amorphous form of InGaZnO4, O atom (neighbours Zn at 1.89 Å (which has 4 O), Ga at 1.97 Å (6 O), In at 2.19 Å (6 O), In at 2.34 Å (7 O); 2.52 Å from the defect) at interstitial H (charge 0; as H on metal; nearest metals Zn at 1.8 Å, Zn at 2.3 Å, In at 3.2 Å, Ga at 3.2 Å and In at 3.3 Å) by DFT-r2SCAN (remark: a learned potential made the glass; the structure isn't a minimum in HSE06; this form is never the stable one in HSE06) -> ¹⁷O isotropic hyperfine coupling constant -32.4 MHz, smallest-magnitude principal value of the ¹⁷O hyperfine tensor -13.1 MHz, ¹⁷O hyperfine tensor eigenvalue of second-largest magnitude -13.3 MHz, principal value of A(¹⁷O) with the largest magnitude -70.8 MHz
amorphous InGaZnO_x (In/Ga/Zn molar ratio 1/3/2), O atom (neighbours Ga at 1.83 Å (which has 3 O), Ga at 1.83 Å (4 O), In at 2.19 Å (5 O); 3.41 Å from the defect) at an O vacancy holding one H (charge 0; as H on metal; the missing O was bonded to 1 In and 2 Ga; nearest metals Ga at 1.6 Å, Ga at 1.9 Å, In at 2.5 Å, Zn at 3.3 Å and In at 3.5 Å) by HSE06 on r2SCAN geometries (remark: not checked against measurements; a learned potential made the glass; it may ionize in a larger cell; this form is never the stable one in HSE06) -> ¹⁷O isotropic hyperfine coupling constant -46.1 MHz, smallest-magnitude principal value of the ¹⁷O hyperfine tensor -35.6 MHz, ¹⁷O hyperfine tensor eigenvalue of second-largest magnitude -36.1 MHz, principal value of A(¹⁷O) with the largest magnitude -66.5 MHz